Simulation summary

formula	symmetry	case	theory	remark	energy of substitution [eV]
Al$_3$In$_5$N$_8$	#6	carbon on the nitrogen site (C$_{N}$) (site 1 of 6), site fraction 1/16	r2SCAN	-	3.6
H$_6$LaO$_{12}$P$_3$	#143	arsenic on the phosphorus site (As$_{P}$), site fraction 1/9	PBEsol	doubtful: the cell isn't fully relaxed	3.9
NZnZr$_6$	#2	niobium on the zirconium site (Nb$_{Zr}$) (13-fold site), site fraction 1/18	HSE06	-	0.5
Al$_5$Ga$_3$N$_4$P$_4$	#6	germanium on the gallium site (Ge$_{Ga}$) (next to 3 N and 1 P), site fraction 1/6	PBEsol	-	1.0
Ca$_2$CuSi$_3$Zn$_4$	#21	antimony on the silicon site (Sb$_{Si}$) (4-fold site), site fraction 1/9	r2SCAN	-	-0.2
Ag$_4$Ca$_3$Mg$_7$	#12	lead on the magnesium site (Pb$_{Mg}$) (site 4 of 4), site fraction 1/21	r2SCAN+rVV10	-	-0.4
Mo$_3$Ru$_7$Ti$_3$	#160	tungsten on the molybdenum site (W$_{Mo}$) (next to 4 Mo and 12 Ru), site fraction 1/12	r2SCAN-L	doubtful: it includes the strain energy of another functional's geometry	0.1
Ge$_6$SiSn	#82	lead on the germanium site (Pb$_{Ge}$) (site 2 of 3), site fraction 1/24	r2SCAN	-	0.9
Ga$_8$SSe$_5$Te$_2$	#1	bismuth on the tellurium site (Bi$_{Te}$) (site 2 of 2), site fraction 1/4	LDA	doubtful: it includes the strain energy of another functional's geometry	1.1
alpha-B$_2$Mo	-	selenium on the boron site (Se$_{B}$), site fraction 1/16	PBEsol	-	5.8
Al$_2$C$_5$Hf$_2$Zr$_2$	#8	iron on the aluminum site (Fe$_{Al}$) (4-fold site), site fraction 1/6	SevenNet-l3i5 (machine-learned potential)	-	1.4
ilmenite O$_3$SnZn	-	silver on the tin site (Ag$_{Sn}$), site fraction 1/8	r2SCAN	-	6.6
Cs2KInCl6	Fm-3m	Cd substituting for In, 1 in 4	PBEsol	doubtful	2.5
GaNi$_6$W	#123	indium on the gallium site (In$_{Ga}$), site fraction 1/4	PBEsol	-	1.0
theta-Al$_2$O$_3$	-	scandium on the aluminum site (Sc$_{Al}$) (6-fold site), site fraction 1/24	PET-MAD-S 1.6 (machine-learned potential)	-	-0.9
rock salt CTi	-	lutetium on the titanium site (Lu$_{Ti}$), site fraction 1/16	MS-PBEl	doubtful: it includes the strain energy of another functional's geometry	2.2
CaAg6Ga4	P-6m2	Sn substituting for Ga (9-fold site), 1 in 12	MS1	doubtful: it includes the strain energy of another functional's geometry	0.3
Ge8S3Se5	Pm	Sb substituting for S (site 2 of 3), 1 in 6	PET-OMat-S (machine-learned potential)	doubtful: it includes the strain energy of another functional's geometry	1.2
delafossite AgInO2	R-3m	Ga substituting for Ag, 1 in 7	PBEsol	-	-0.8
GaO$_5$SrW	#15	vanadium on the tungsten site, site fraction 1/4	r2SCAN	-	-2.7
CdPSbSn	#24	indium on the tin site (In$_{Sn}$), site fraction 1/8	LDA	doubtful: it includes the strain energy of another functional's geometry	0.0
Ti3InS6	P-3m1	Cl substituting for S (site 1 of 3), 1 in 24	HSE06	doubtful: it includes the strain energy of another functional's geometry	0.0
Ti2SbS	R3m	As substituting for Sb, 1 in 16	r2SCAN+SOC	-	-0.6
CClO$_2$Pb	#12	tellurium on the chlorine site (Te$_{Cl}$), site fraction 1/8	rVV10	doubtful: it includes the strain energy of another functional's geometry	3.5